Computed values

Formula; Space group; Functional; Remark; Enthalpy of mixing ΔH_mix from the Cm end members SnGe₃Te₄ and PbGe₃Te₄ [meV/atom]
SnPbGe6Te8; Cm; revPBE; doubtful: it includes the strain energy of another functional's geometry; 0.390